Within r2SCAN meta-GGA, KLaZr2O6 (space group Pmm2) is found to have a me* of 0.71 m0. magnesium germanium nitride (MgGeN2) (space group P21/c) was studied in PET-OMAD-S (machine-learned potential), where its atomic volume equals 12.4 Å^3/atom. Within DFT (PBEsol), MnSe2 (space group Pa-3) is found to have a N(E) within ~0.4 eV of EF of 0.744 states/eV per atom, a spin polarization ratio near the Fermi energy of -86.65 % and a highest spin moment of any atom of 1.171 Bohr magnetons. Experimentally, MnSe2 (cubic, Pa-3) has an ordered moment of 5 μB (for Mn, 4.2 K). Mn2GaAlSn2 (space group P4mm) (FM ordering) was studied in DFT (PBEsol), where its net spin moment equals 0.73 μB per atom. Within RPBE, rock-salt yttrium monoantimonide is found to have a N(E) within ~0.2 eV of EF of 0.138 states/eV per atom, a G_VRH of 33.57 GPa, an isotropic Young's modulus in the Voigt–Reuss–Hill (VRH) scheme of 84.07 GPa, an elastic stiffness c11 of 134.0 GPa, an elastic stiffness c12 of 17.88 GPa and an elastic stiffness c44 of 22.87 GPa. Within PET-OMAD-S (machine-learned potential), rhombohedral potassium metaniobate (space group R3m) is found to have a bulk modulus B0 of 123 GPa. Measurements on KNbO3 (orthorhombic, Amm2) find a bulk modulus of 143 GPa (300 K, isothermal, Murnaghan fit up to 12 GPa, X-ray diffraction under pressure). Within PW91, sodalite-type magnesium monoxide is found to have a G_VRH of 31.15 GPa, an isotropic Young's modulus in the Voigt–Reuss–Hill (VRH) scheme of 83.22 GPa and an energy relative to the rock-salt phase of 199.5 meV atom⁻¹. Experiment gives MgO (cubic, Fm-3m) a shear modulus of 130.3 GPa and a Young's modulus of 320 GPa. Within PBE+D3(BJ), SnZrGe2Se8 (space group Pmm2) is found to have a N(E) within ~0.4 eV of EF of 0.451 states/eV per atom.